Simulation summary

GGA-PBEsol run on Cd₄Zn₄S₇Se [P3m1], point defect Ga(Zn) (site 3 of 4), 1/12 substitution finished: substitutional energy = 1.23 eV